Relaxed structures from a DFT study of the etch step ClF3(g) → ClF2 (on 1 S and 1 Zn) + F (on 1 Zn) (ClF3 breaking its Cl-F bond) on bare zinc-blende ZnS(110)

They can include metastable forms and reference structures, such as a clean host or a free molecule. Learned potentials proposed many of the starting structures, and made any amorphous part.

A slab (ClF3S30Zn30), relaxed in r2SCAN+rVV10 with the first 24 atoms held:
64
Lattice="11.3905 0 0 0 10.7391 0 0 0 25" pbc="T T F"
S 1.898 3.935 6
S 5.695 3.935 6.001
S 9.492 3.935 6
S 1.898 9.304 6
S 5.695 9.304 6.001
S 9.492 9.304 6
Zn 0 5.002 6.551
Zn 3.797 5.002 6.551
Zn 7.594 5.002 6.551
Zn 0 10.372 6.551
Zn 3.797 10.372 6.551
Zn 7.594 10.372 6.551
S 0 1.351 8.039
S 3.797 1.351 8.039
S 7.594 1.351 8.039
Zn 1.899 2.705 7.959
Zn 5.695 2.704 7.959
Zn 9.492 2.705 7.959
S 0 6.721 8.039
S 3.797 6.72 8.039
S 7.594 6.72 8.039
Zn 1.899 8.074 7.959
Zn 5.695 8.073 7.959
Zn 9.492 8.074 7.959
S 1.893 4.032 9.908
S 5.701 4.006 9.936
S 9.485 4.008 9.938
Zn 3.813 5.374 9.93
Zn 7.588 5.384 9.943
Zn 11.372 5.381 9.934
S 1.896 9.365 9.931
S 5.701 9.364 9.929
S 9.496 9.369 9.935
Zn 0.001 10.734 9.941
Zn 3.804 10.714 9.927
Zn 7.594 10.733 9.937
S 0 1.344 11.849
S 3.808 1.328 11.782
S 7.594 1.34 11.832
Zn 1.927 2.633 11.766
S 0.009 6.726 11.836
S 3.796 6.728 11.827
S 7.573 6.745 11.833
Zn 5.685 2.678 11.896
Zn 9.484 2.69 11.897
Zn 1.914 8.122 11.937
Zn 5.669 8.141 11.949
Zn 9.484 8.086 11.921
Zn 3.949 5.037 13.302
Zn 7.595 5.022 13.297
Zn 11.291 5.023 13.311
Zn 0.003 10.359 13.366
Zn 7.565 10.375 13.356
Zn 3.758 10.616 13.619
S 1.931 4.01 13.703
S 5.743 3.892 13.885
S 9.463 3.911 13.876
S 1.899 9.305 13.88
S 9.475 9.31 13.873
S 5.652 9.354 13.888
F 3.581 1.415 14.886
Cl 1.83 2.174 15.381
F 0.328 2.791 15.851
F 1.638 0.886 16.537

A slab (ClF3S30Zn30), relaxed in r2SCAN+rVV10 with the first 24 atoms held:
64
Lattice="11.3905 0 0 0 10.7391 0 0 0 25" pbc="T T F"
S 1.898 3.935 6
S 5.695 3.935 6.001
S 9.492 3.935 6
S 1.898 9.304 6
S 5.695 9.304 6.001
S 9.492 9.304 6
Zn 0 5.002 6.551
Zn 3.797 5.002 6.551
Zn 7.594 5.002 6.551
Zn 0 10.372 6.551
Zn 3.797 10.372 6.551
Zn 7.594 10.372 6.551
S 0 1.351 8.039
S 3.797 1.351 8.039
S 7.594 1.351 8.039
Zn 1.899 2.705 7.959
Zn 5.695 2.704 7.959
Zn 9.492 2.705 7.959
S 0 6.721 8.039
S 3.797 6.72 8.039
S 7.594 6.72 8.039
Zn 1.899 8.074 7.959
Zn 5.695 8.073 7.959
Zn 9.492 8.074 7.959
Zn 0.002 0.006 9.941
Zn 7.602 0 9.928
S 1.884 4.006 9.922
S 5.696 4.003 9.931
S 9.506 4.007 9.922
Zn 3.787 5.349 9.923
Zn 7.604 5.35 9.923
Zn 0.001 5.384 9.937
S 1.899 9.379 9.926
S 5.692 9.383 9.924
S 9.493 9.373 9.939
Zn 3.783 0.015 9.967
S 11.389 1.345 11.842
S 3.774 1.383 11.84
S 7.604 1.4 11.79
S 0.013 6.731 11.827
S 3.768 6.685 11.829
S 7.62 6.692 11.824
Zn 5.684 7.936 11.767
Zn 1.885 2.73 11.904
Zn 5.67 2.724 11.923
Zn 9.516 2.732 11.903
Zn 1.913 8.113 11.908
Zn 9.504 8.072 11.911
Zn 0.002 5.023 13.326
Zn 3.792 4.982 13.348
Zn 7.591 4.991 13.342
Zn 0.019 10.366 13.341
Zn 7.741 10.452 13.27
S 5.709 9.464 13.519
Zn 3.648 10.702 13.629
S 1.884 3.932 13.877
S 5.697 3.931 13.888
S 9.501 3.94 13.869
S 1.897 9.284 13.868
S 9.511 9.286 13.892
F 4.244 0.303 15.44
Cl 5.227 9.211 15.806
F 6.052 7.744 15.905
F 4.814 9.077 17.511

A slab (ClF3S30Zn30), relaxed in r2SCAN+rVV10 with the first 24 atoms held:
64
Lattice="11.3905 0 0 0 10.7391 0 0 0 25" pbc="T T F"
S 1.898 3.935 6
S 5.695 3.935 6.001
S 9.492 3.935 6
S 1.898 9.304 6
S 5.695 9.304 6.001
S 9.492 9.304 6
Zn 0 5.002 6.551
Zn 3.797 5.002 6.551
Zn 7.594 5.002 6.551
Zn 0 10.372 6.551
Zn 3.797 10.372 6.551
Zn 7.594 10.372 6.551
S 0 1.351 8.039
S 3.797 1.351 8.039
S 7.594 1.351 8.039
Zn 1.899 2.705 7.959
Zn 5.695 2.704 7.959
Zn 9.492 2.705 7.959
S 0 6.721 8.039
S 3.797 6.72 8.039
S 7.594 6.72 8.039
Zn 1.899 8.074 7.959
Zn 5.695 8.073 7.959
Zn 9.492 8.074 7.959
Zn 3.813 0.012 9.944
Zn 7.594 0.006 9.94
Zn 11.374 0.012 9.943
S 1.898 3.995 9.938
S 5.688 3.996 9.935
S 9.499 3.996 9.935
Zn 7.594 5.346 9.918
Zn 0.005 5.366 9.936
Zn 3.792 5.366 9.936
S 1.898 9.405 9.911
S 5.698 9.377 9.925
S 9.489 9.377 9.925
S 3.801 1.336 11.841
S 7.594 1.338 11.849
S 11.387 1.337 11.841
S 0.009 6.741 11.828
S 3.788 6.741 11.828
S 7.593 6.699 11.794
Zn 1.899 8.089 11.818
Zn 1.899 2.692 11.917
Zn 5.691 2.7 11.917
Zn 9.496 2.7 11.917
Zn 5.709 8.066 11.881
Zn 9.478 8.066 11.88
Zn 3.803 5.014 13.313
Zn 7.594 5.006 13.307
Zn 11.385 5.014 13.313
Zn 7.594 10.341 13.322
Zn 3.93 10.445 13.437
Zn 11.259 10.44 13.431
S 1.898 3.959 13.846
S 5.695 3.945 13.863
S 9.493 3.945 13.863
S 5.738 9.213 13.868
S 9.45 9.213 13.868
S 1.898 9.349 13.856
F 0.079 0.729 15.312
F 3.719 0.735 15.306
Cl 1.896 0.71 15.363
F 1.897 2.003 16.473
